Simulation summary

According to rev-vdW-DF2, neutral La_Ir in LaIrZn (Pnma) (relative to the pure elements, supercell of 24 atoms) (remark: doubtful: it includes the strain energy of another functional's geometry) has a formation energy of 3.03 eV.

According to r2SCAN, a neutral Fe-on-Mg antisite in MgFe2 (Fd-3m) (24-atom cell, Mg-rich) has a formation energy of 0.06 eV.

At the rev-vdW-DF2 level, neutral V_Mg (6-fold site) in Mg₂SiGeO₆ (P1) (relative to the pure elements, supercell of 30 atoms) (remark: doubtful: it includes the strain energy of another functional's geometry) shows a formation energy of 4.80 eV.

According to PET-MAD-S 1.6 (machine-learned potential), neutral Nb_Ti in Ti₃Nb₂Ge₃ (P6₃/mcm) (relative to the pure elements, supercell of 32 atoms) has a formation energy of 0.43 eV.

According to r2SCAN+D3(BJ), neutral V_S (site 2 of 3) in Hf₂SnS₃Se₃ (P3m1) (relative to the pure elements, supercell of 63 atoms) has a formation energy of 2.28 eV.

At the PET-OMat-S (machine-learned potential) level, a neutral As-on-P antisite (site 1 of 4) in Al5P4As (Cm) (50-atom cell, from the pure elements) shows a formation energy of 0.33 eV.

At the PBEsol level, a neutral Cu-on-S antisite in Cu2ZrSSeTe (P-1) (24-atom cell, from the pure elements) (remark: doubtful) shows a formation energy of 4.09 eV.

At the PET-OMat-S (machine-learned potential) level, a neutral Mn-on-Pd antisite (next to 10 Fe and 2 Mn) in Mn5Fe7Pd2Ni2 (Pm) (32-atom cell, from the pure elements) shows a formation energy of -0.25 eV.

At the PBEsol level, neutral In_As (site 3 of 5) in In₄GaAs₅ (Cm) (relative to the pure elements, supercell of 30 atoms) (remark: doubtful) shows a formation energy of 2.01 eV.

According to PBEsol, neutral V_Ni (site 1 of 3) in TiNi₇ (P-6m2) (supercell of 24 atoms, under nickel-rich conditions) has a formation energy of 1.97 eV.

According to r2SCAN, neutral Vac_Ni (site 1 of 5) in VNi₁₄Ge (P4/mmm) (relative to the pure elements, supercell of 32 atoms) (remark: doubtful) has a formation energy of 1.33 eV.

According to r2SCAN+D3(BJ)-ATM, neutral V_Ti (site 1 of 2) in ZrTi₂GeO₈ (Cmm2) (relative to the pure elements, supercell of 48 atoms) (remark: doubtful: it includes the strain energy of another functional's geometry) has a formation energy of 16.16 eV.

According to MS-PBEl, neutral Oᵢ in Sc₂TeS (P6₃/mmc) (relative to the pure elements, supercell of 32 atoms) (remark: doubtful: it includes the strain energy of another functional's geometry) has a formation energy of -2.63 eV.

At the HSE06 level, neutral Mo_Sc in Sc₂MoAl₃ (R-3m) (relative to the pure elements, supercell of 24 atoms) (remark: doubtful: it includes the strain energy of another functional's geometry) shows a formation energy of 1.90 eV.

At the MACE-MPA-0 (machine-learned potential) level, a neutral As-on-Sb antisite in Zr10CrSb4As (C2) (32-atom cell, from the pure elements) shows a formation energy of -0.43 eV.

At the PBEsol level, neutral Oᵢ in Pt₄CuAl₇ (R3m) (relative to the pure elements, supercell of 48 atoms) shows a formation energy of -1.55 eV.